CuTi₃ in Pm3̄m, cubic, -0.5% biaxial strain in the (110) plane by DFT (PBEsol) => density 5.737 g/cm³, mean distance to the nearest neighbour 2.756 Å, shortest distance from Ti to its first shell of neighbours 2.756 Å, longest distance from Ti to its first shell of neighbours 2.791 Å
AsMnSr in P4/nmm, tetragonal, at 4.5 GPa by HSE06 hybrid DFT (remark: doubtful: it relaxed to a cell whose proportions differ from the given one's by over 8%) => density of states within about 0.2 eV of the Fermi level 0.255 states/eV per atom, spin polarisation near the Fermi level -95.55 %, shear modulus (Hill average) 40.96 GPa, Young's modulus (Hill average) 100.5 GPa, elastic constant C11 127.4 GPa, elastic constant C12 43.47 GPa
BRhRuTi in F4̄3m, cubic by r2SCAN meta-GGA => density 8.999 g/cm³, mean distance to the nearest neighbour 2.506 Å, lattice constant a 5.788 Å, mean distance from the B site to its 8 nearest neighbours 2.506 Å
BaLaNiO₆Sb in Cm, monoclinic by GAM (remark: doubtful: it includes the strain energy of another functional's geometry) => energy of formation -1.8 eV/atom
Fe₂Te₃ in R3̄, rhombohedral by MACE-MPA-0 (machine-learned potential) => elastic constant C44 33.20 GPa, Poisson's ratio (Hill average) 0.168, longitudinal speed of sound in a polycrystal 3.227 km/s, transverse speed of sound in a polycrystal 2.039 km/s, elastic Debye temperature 239.1 K
Ge₂IrRhSr in I4̄m2, tetragonal by r2SCAN meta-GGA => lattice constant a 4.197 Å, lattice constant c 10.84 Å, density 9.179 g/cm³, mean distance to the nearest neighbour 2.624 Å, shortest distance from Sr to its first shell of neighbours 3.298 Å, longest distance from Sr to its first shell of neighbours 3.428 Å
rhombohedral S₂W, +1.5% uniaxial strain along [1-100], other dimensions held by M06-2X => calculated smallest direct gap 4.125 eV; vs lab value: unstrained S2W (3R, R3m): smallest direct gap 2.06 eV (77 K, A exciton transition energy, exciton binding not added)
S₃Ti₂ in R3̄, rhombohedral, +1.5% uniaxial strain along [11-20] by r2SCAN+D3(BJ)-ATM => calculated band gap 0.0 eV
Ag₂AlTe₄Zn in Aem2, orthorhombic by r2SCAN meta-GGA => density 5.608 g/cm³, mean distance to the nearest neighbour 2.646 Å, lattice constant a 8.908 Å, lattice constant b 8.658 Å, lattice constant c 12.57 Å
Br₂CdI₄InRb in C2, monoclinic, -1.5% biaxial strain in the (001) plane by HSE06 hybrid DFT => calculated smallest direct gap 3.064 eV, energy relative to the unstrained cell 1.864 meV/atom, mean in-plane stress, positive in tension -0.402 GPa
At₂Zn in I4̄2d, tetragonal by PET-MAD-S 1.6 (machine-learned potential) (remark: doubtful: it relaxed to a cell whose proportions differ from the given one's by over 8%) => energy of formation -0.7 eV/atom
LaTeF in P4/nmm by DFT (PBEsol) => mean electron mass 0.40 m_e
Al₅As₃InP₃ in P3m1, trigonal by r2SCAN50 => calculated band gap 3.4 eV
Co₃Ga₂GeSn in C2/c, monoclinic, spins ferromagnetic by r2SCAN+rVV10 (remark: doubtful: it includes the strain energy of another functional's geometry) => energy of formation -0.1 eV/atom
BaCrF₆ in R3̄m, rhombohedral, spins alternating (10-10) planes by DFT (PBEsol) => net moment 0.0 μB/atom
GaHf₄N₂Sc in P6̄m2, hexagonal, +2% uniaxial strain along [1-100] by DFT (PBEsol) => density of states within about 0.2 eV of the Fermi level 0.550 states/eV per atom, energy relative to the unstrained cell 4.586 meV/atom, uniaxial stress, positive in tension 4.609 GPa
In2AlN2As in Cm by HSE06 hybrid DFT (remark: doubtful: it includes the strain energy of another functional's geometry) => energy of formation -0.3 eV/atom
GeO₂S₂Sr₂ in C2/m, monoclinic by PBEsol+D3 => lowest optical phonon at the zone centre (negative if imaginary) -99.24 cm⁻¹
GeLi₂S₄Sn in Cm, monoclinic, -1% biaxial strain in the (100) plane by LAK (remark: doubtful) => mean electron mass 0.59 m_e
C₉H₈ClNO₃ in P1̄, triclinic, at 6 GPa by mBJ (remark: doubtful) => hole mass (harmonic mean over directions) 5.629 m_e
GaLi₂Pt₂ in Immm, orthorhombic by PET-MAD-S 1.6 (machine-learned potential) => volume 16 Å³/atom
CsK₂O₂Rh in I4/mmm, tetragonal, +2% biaxial strain in the (001) plane by r2SCAN meta-GGA => net moment 0.3 μB/atom
CuFe₂Hf₃ in P4/mmm, tetragonal by r2SCAN meta-GGA => density of states within about 0.2 eV of the Fermi level 0.443 states/eV per atom
Cs₂PbSe₆Sn in P1, triclinic, -1% biaxial strain in the (001) plane by r2SCAN meta-GGA => volume 37 Å³/atom